First-principles data

Task: estimate the PBEsol ΔSCF on r2SCAN geometries result for the vacancy-H pair (V_In–H_i) in ZB indium(III) phosphide (charge -2, atom: In with 4 P at 2.52 to 2.60 Å, 4.1 Å from the defect) (remark: such values missed their lab check, which had only other elements; one k-point can split like atoms by about 0.3 eV).
Answer: core-level In 3d binding-energy shift (relative to the perfect crystal) -0.60 eV

Task: estimate the HSE06 ΔSCF on r2SCAN geometries result for an In atom (neighbours O at 2.10, 2.18, 2.26 and 2.28 Å; H at 1.73 Å; nearest metal Zn at 3.05 Å; 1.73 Å from the defect) at an O vacancy holding two H (charge 0; as two H on metals; the missing O was bonded to 1 In, 1 Ga and 2 Zn; nearest metals Zn at 2.0 Å, Zn at 2.0 Å, Ga at 2.5 Å, In at 2.8 Å and Zn at 3.1 Å) in a-In–Ga–Zn–O with cation ratio In:Ga:Zn = 2:1:2 (remark: not checked against measurements; a learned potential made the glass; includes a lasting rearrangement of the glass).
Answer: core-level In 3d binding-energy shift (relative to its element's mean in the defect-free film) -0.06 eV

Q: What does r2SCAN ΔSCF give for an In atom (with a share of the trapped electrons; neighbours O at 2.14, 2.23 and 2.25 Å; nearest metal Zn at 2.67 Å; 2.87 Å from the defect) at an O vacancy holding one H (charge -1; as H on metal; the missing O was bonded to 1 In, 1 Ga and 1 Zn; nearest metals Zn at 1.8 Å, In at 2.4 Å, Ga at 2.8 Å, In at 2.9 Å and Zn at 3.0 Å) in amorphous InGaZnO4 with a low mass density of 5.53 g cm⁻³ (remark: not checked against measurements; a learned potential made the glass; metals trap two of the electrons, and in HSE06 such forms are almost never as stable as charge +1; includes a lasting rearrangement of the glass; without the cell's charged background, about 0.2 eV higher per unit of positive charge)?
A: The core-level In 3d binding-energy shift (relative to its element's mean in the defect-free film) is -0.53 eV.

Task: estimate the HSE06 ΔSCF on r2SCAN geometries result for an In atom (with a share of the trapped electrons; neighbours O at 2.17, 2.25, 2.26, 2.28 and 2.42 Å; nearest metal In at 3.11 Å; 3.41 Å from the defect) at interstitial H (charge -1; as a hydroxyl; nearest metals In at 2.5 Å, In at 2.5 Å, In at 2.8 Å, In at 3.0 Å and In at 3.1 Å) in a-In-Ga-O (cation ratio In:Ga = 3:1) (remark: not checked against measurements; a learned potential made the glass; it may ionize in a larger cell; metals trap two of the electrons, and in HSE06 such forms are almost never as stable as charge +1; includes a lasting rearrangement of the glass; without the cell's charged background, about 0.2 eV higher per unit of positive charge).
Answer: core-level In 3d binding-energy shift (relative to its element's mean in the defect-free film) -0.33 eV

Task: estimate the r2SCAN ΔSCF result for an In atom (neighbours O at 2.11, 2.13, 2.27, 2.30 and 2.34 Å; H at 1.85 Å; nearest metal Zn at 3.05 Å; 1.85 Å from the defect) at an O vacancy holding one H (charge -1; as H on metal; the missing O was bonded to 4 In; nearest metals In at 1.9 Å, In at 2.0 Å, In at 2.3 Å, In at 2.3 Å and Ga at 3.5 Å) in a-In–Ga–Zn–O with cation ratio In:Ga:Zn = 3:1:2 (remark: not checked against measurements; a learned potential made the glass; metals trap two of the electrons, and in HSE06 such forms are almost never as stable as charge +1; without the cell's charged background, about 0.2 eV higher per unit of positive charge).
Answer: core-level In 3d binding-energy shift (relative to its element's mean in the defect-free film) 0.12 eV

Q: What does LAK ΔSCF on r2SCAN geometries give for an In atom (neighbours O at 2.09, 2.10, 2.15, 2.17 and 2.27 Å; H at 2.13 Å; nearest metal Ga at 3.02 Å; 2.13 Å from the defect) at interstitial H (charge -1; as H on metal; nearest metals In at 2.1 Å, In at 2.2 Å, In at 2.2 Å, In at 2.9 Å and Zn at 2.9 Å) in a-In–Ga–Zn–O with cation ratio In:Ga:Zn = 5:1:6 (remark: not checked against measurements; a learned potential made the glass; usually not the lowest form at this charge; without the cell's charged background, about 0.2 eV higher per unit of positive charge)?
A: The core-level In 3d binding-energy shift (relative to its element's mean in the defect-free film) is -0.11 eV.

Task: estimate the HSE06 ΔSCF on r2SCAN geometries result for an In atom (neighbours O at 2.02, 2.13, 2.17, 2.26 and 2.31 Å; H at 1.92 Å; nearest metal Ga at 3.10 Å; 1.92 Å from the defect) at an O vacancy holding one H (charge +1; as H on metal; the missing O was bonded to 3 In and 1 Zn; nearest metals In at 2.1 Å, In at 2.3 Å, Zn at 2.3 Å, In at 2.4 Å and Zn at 3.2 Å) in a-In–Ga–Zn–O with cation ratio In:Ga:Zn = 4:2:3 (remark: not checked against measurements; a learned potential made the glass; without the cell's charged background, about 0.2 eV higher per unit of positive charge).
Answer: core-level In 3d binding-energy shift (relative to its element's mean in the defect-free film) -0.04 eV

Q: What does LAK ΔSCF on r2SCAN geometries give for an In atom (with a share of the trapped electrons; neighbours O at 2.07, 2.10 and 2.19 Å; nearest metal In at 2.98 Å; 1.69 Å from the defect) at an O vacancy (charge 0; the missing O was bonded to 4 In; nearest metals In at 1.7 Å, In at 1.9 Å, In at 2.4 Å, In at 2.7 Å and In at 3.5 Å) in amorphous In-Ga-Zn oxide (In:Ga:Zn = 4:1:1) (remark: not checked against measurements; a learned potential made the glass)?
A: The core-level In 3d binding-energy shift (relative to its element's mean in the defect-free film) is 0.00 eV.